Simulation summary

According to DFT (PBEsol), orthorhombic WTiIr2 intermetallic in Pmm2 has a density ρ of 17.35 g/cm³, an average nearest-neighbor distance of 2.673 angstrom, a lattice parameter a of 2.781 angstrom, a b of 4.446 angstrom, a cell parameter along the c axis of 4.770 angstrom and an average nearest-neighbor distance around Ti (CN = 12) of 2.753 angstrom. At the DFT (PBEsol) level, monoclinic As1 Os1 P1 in P2/m (superlattice with a 1 + 1 repeat) (remark: doubtful) shows a static dielectric constant κ of 32.2.